DFT results

LaAuSi3 (space group I4mm); DFT-r2SCAN; Si 3p electron count per atom (filled states) 2.8; barycentre of the filled part of the Si 3p band referenced to the Fermi energy -4.33 eV